Simulation summary

crystal; space group; method; calculated bandgap [eV]
Y₃ScAl₄; P4/mmm, no. 123; AM05; 0.00